{"formula": "Au2InGa2", "case": "(0001) film, about 13 Å thick (on the ordered crystal's own axes)", "xc": "DFT (PBEsol)", "remark": "doubtful", "work function [eV]": 4.17}
{"formula": "orthorhombic ordered Zr0.5Ti0.5PtSi", "sg": "No. 31", "case": "(1 0 0) slab, film thickness 5.8 Å", "xc": "DFT-LDA", "work function [eV]": 4.40}
{"formula": "IrTiO4", "case": "film, in (100) orientation,, film thickness ca. 10 Å, Miller indices {110} in the underlying tetragonal lattice, Se substitution at the outermost O positions", "xc": "DFT (PBEsol)", "work function [eV]": 5.82}
{"formula": "ordered InTe0.5Se0.5", "case": "film, in (110) orientation,, ~9 Å slab cut parallel to the {100} planes of the cubic parent structure", "xc": "r2SCAN+SOC", "remark": "doubtful: the k-mesh, or the interpolation on it, may be too coarse", "work function [eV]": 4.39}
{"formula": "hexagonal NbSiC2", "sg": "No. 186", "case": "(11-20) slab, film thickness 8.0 Å", "xc": "r2SCAN meta-GGA", "work function [eV]": 3.78}
{"formula": "trigonal ordered W0.5Mo0.5Si", "sg": "No. 164", "case": "(10-10) slab, film thickness 10.7 Å", "xc": "DFT (PBEsol)", "work function [eV]": 4.65}
{"formula": "rutile WO2", "sg": "P42/mnm", "case": "(001) surface, 5.3 Å film", "experiment": "WO2 (P21/c): work function 4.95 eV", "xc": "DFT (PBEsol)", "work function [eV]": 3.77}
{"formula": "tetragonal NiCoHfSi2", "sg": "No. 119", "case": "(1 0 0) slab, film thickness 3.7 Å", "xc": "RPBE", "work function [eV]": 4.09}
{"formula": "tetragonal Cu2ThGe2", "sg": "No. 139", "case": "(1 0 0) slab, film thickness 4.1 Å", "xc": "r2SCAN meta-GGA", "work function [eV]": 4.19}
{"formula": "orthorhombic TiLaSi2", "sg": "No. 31", "case": "(1 0 0) slab, film thickness 9.3 Å", "xc": "DFT-LDA", "work function [eV]": 3.44}
{"formula": "orthorhombic VTiO4", "sg": "No. 65", "case": "(0 1 0) slab, film thickness 9.9 Å", "xc": "vdW-DF2", "work function [eV]": 5.77}
{"formula": "bcc indium", "case": "(1 1 1) slab, film thickness 5.5 Å", "experiment": "In (I4/mmm): work function 4.09 eV (polycrystal, photoelectric effect)", "xc": "DFT (PBE)", "work function [eV]": 4.08}
{"formula": "tetragonal NiCoIrSi6", "sg": "No. 107", "case": "(1 0 0) slab, film thickness 5.8 Å", "xc": "DFT (PBE)", "work function [eV]": 4.87}
{"formula": "hcp Zn", "sg": "P63/mmc", "case": "(0001) surface, 16.2 Å film", "experiment": "work function 4.26 eV ((0001) face, photoelectric)", "xc": "DFT (PBEsol)", "work function [eV]": 4.27}
{"formula": "MnFeCo", "sg": "Fmm2", "case": "(100) surface, 4.1 Å film", "xc": "DFT (PBE)", "work function [eV]": 3.54}
{"formula": "hexagonal Ge3C", "sg": "No. 187", "case": "(11-20) slab, film thickness 5.5 Å", "xc": "PBE+D3(BJ)", "work function [eV]": 4.61}